Simulation summary

Crystal, Symmetry, Case, Method, Result
(110) CaNi4In6 surface, I-42m, spin polarization neglected, r²SCAN, surface energy per unit area 1.10 J m-2
orthorhombic gadolinium orthoferrite, -, -, r²SCAN, shear elastic modulus 85 GPa; tensile modulus 221 GPa
Bi2Ge2Se5, P-3m1, -, vdW-DF-cx, calculated E_g 0.21 eV
RbYMnWO6, P21, -, r2SCAN+U, atomic volume 14.2 Å^3/atom
CH4O2N2, P212121, -, r2SCAN+D4, magnetization M 0.00 Bohr magnetons per atom
Ba2Se3, C2/m, -, derived from diffusion Monte Carlo on cohesion (with LDA's fixed nodes) and from the RPA on formation and cohesion (on r2SCAN's orbitals), amount by which the random phase approximation underestimates the cohesive energy 0.17 eV per atom
Sc5Ru3, P63/mcm, -, PBEsol, shear elastic modulus 41 GPa; tensile modulus 110 GPa
LiAg2Cl3, Cmc21, -, r²SCAN, E_form -1.09 eV per atom